DFT results

Formula, Space group, System, Theory, Remark, Isotropic ⁶⁹Ga hyperfine coupling a [MHz], Axial ⁶⁹Ga hyperfine coupling b (A∥ = a + 2b) [MHz]
wurtzite GaN, P63mc, "Cd on Ga's site next to Fe on Ga's site, charge 0, spin 2, about C1 symmetry, nucleus: Ga with 4 N at 1.93 to 1.99 Å, 3.17 Å from the atom with the most spin", r2SCAN on HSE06 geometries, the isotropic part lacks core polarization; in a test radical the isotropic part was over 25% off the all-electron value, 12.2, 0.52